Computed values

When monoclinic Li3LaY2Se6 [C2/m] is calculated with r2SCAN meta-GGA, the electron effective mass m_n* (density of states) is 1.2 m_e, the CB effective density of states at 300 K is 3.2e+19 cm^-3, the energy of the next conduction band above the lowest one is 0.37 eV, the hole mass is 0.85 m_e, the hole DOS effective mass is 2.1 m_e and the hole effective density of states (Nv) at 300 K is 7.9e+19 cm^-3. When tetragonal NaLaCu2F8 [I422] is calculated with r2SCAN meta-GGA, the electron effective mass m_n* (density of states) is 28 m_e, the CB effective density of states at 300 K is 3.6e+21 cm^-3, the energy difference from the first conduction band to the next with the same spin is 0.00 eV, the hole mass is 46 m_e, the hole DOS effective mass is 18 m_e and the hole effective density of states (Nv) at 300 K is 2e+21 cm^-3. When Cs3CoO3 [Cmcm] is calculated with r2SCAN+U+rVV10, the electron effective mass m_n* (density of states) is 19 m_e, the CB effective density of states at 300 K is 2e+21 cm^-3, the energy difference from the first conduction band to the next with the same spin is 0.00 eV, the hole mass is 39 m_e, the hole DOS effective mass is 15 m_e and the hole effective density of states (Nv) at 300 K is 1.5e+21 cm^-3. When CaCm2S4 [I-42d] is calculated with r2SCAN meta-GGA, the electron effective mass m_n* (density of states) is 0.98 m_e, the CB effective density of states at 300 K is 2.4e+19 cm^-3, the energy difference from the first conduction band to the next with the same spin is 0.12 eV, the hole mass is 0.60 m_e, the hole DOS effective mass is 1.2 m_e and the hole effective density of states (Nv) at 300 K is 3.2e+19 cm^-3.